Crystal	Symmetry	Method	Result
La8Ge5As	I-4	r2SCAN meta-GGA	ρ × λ (worst axis) 49.5 ×10⁻¹⁶ Ω m²
CrNi9Ga2	P4/mmm	r2SCAN meta-GGA	ρ × λ (worst axis) 33.4 ×10⁻¹⁶ Ω m²; degree of spin polarization of the current 1 %
Ca2Pd2Zn	C2/c	r2SCAN meta-GGA	ρ × λ (worst axis) 22.8 ×10⁻¹⁶ Ω m²
Nb4FeC2	Cmcm	r2SCAN meta-GGA	ρ × λ (worst axis) 25.1 ×10⁻¹⁶ Ω m²; degree of spin polarization of the current 9 %
Zr2V4Zn3N3	C2/c	r2SCAN meta-GGA	ρ × λ (worst axis) 32.1 ×10⁻¹⁶ Ω m²
MnCr3Te8	R-3m	r²SCAN+rVV10	ρ × λ (worst axis) 52.0 ×10⁻¹⁶ Ω m²; degree of spin polarization of the current -3 %
Ti6MnAl2	P-62m	r2SCAN meta-GGA	ρ × λ (worst axis) 42.8 ×10⁻¹⁶ Ω m²
LaRuIrB2	I-4m2	r2SCAN meta-GGA	ρ × λ (worst axis) 34.7 ×10⁻¹⁶ Ω m²
TiNbP	Pnma	r2SCAN meta-GGA	ρ × λ (worst axis) 26.6 ×10⁻¹⁶ Ω m²
Mg5Zr	P4/mmm	r2SCAN meta-GGA	ρ × λ (worst axis) 23.9 ×10⁻¹⁶ Ω m²
Y11Pd4Zn9	Cmmm	r2SCAN meta-GGA	ρ × λ (worst axis) 32.9 ×10⁻¹⁶ Ω m²
HfNbAl6	P4/mmm	r2SCAN meta-GGA	ρ × λ (worst axis) 37.5 ×10⁻¹⁶ Ω m²
Sc5Mn	C2/m	r2SCAN meta-GGA	ρ × λ (worst axis) 94.3 ×10⁻¹⁶ Ω m²
Ti2FeGa2	I4_1/amd	r2SCAN meta-GGA	ρ × λ (worst axis) 112 ×10⁻¹⁶ Ω m²; degree of spin polarization of the current -63 %
Ni5Zn2Al	I4/mmm	r2SCAN meta-GGA	ρ × λ (worst axis) 14.4 ×10⁻¹⁶ Ω m²
Zr5Te8	C2/m	r²SCAN+rVV10	ρ × λ (worst axis) 107 ×10⁻¹⁶ Ω m²